Calculated properties

When Pd5Ga3 (Cmmm) (species: O2) is calculated with r2SCAN, the energy liberated on incorporation of O2 is 6.04 eV per molecule and the first-step O2 uptake by mass is 1.6 %.

We ran r2SCAN+rVV10 on Ta3TeSe5 (P3m1) (species: O2) and found that its energy liberated on incorporation of O2 is 7.90 eV per molecule and its first-step O2 uptake by mass is 0.9 %.

When BaAu2H (P-6m2) (species: O2) is calculated with r2SCAN, the energy liberated on incorporation of O2 is 7.45 eV per molecule and the first-step O2 uptake by mass is 3.0 %.

We ran r2SCAN+rVV10 on Li2BaBi2 (I4/mmm) (species: O2) and found that its energy liberated on incorporation of O2 is 8.58 eV per molecule and its first-step O2 uptake by mass is 2.8 %.

When BaPb2P2 (R-3m) (species: O2) is calculated with r2SCAN, the energy liberated on incorporation of O2 is 7.97 eV per molecule and the first-step O2 uptake by mass is 4.6 %.